Computed values

compound  space group  theory  ΔH_mix relative to AgTlSnF6 (P312) and AgTlSnCl6 (P312) [meV atom⁻¹]
AgTlSnClF5  P1, triclinic  optB88-vdW  -9.809